r²SCAN+rVV10 predicts that Pca21 CoAsS(010) on P4/nmm WO3(001) has a work of separation of 0.77 J/m², a shortest distance across of 1.92 Å and an interface dipole of -0.66 eV.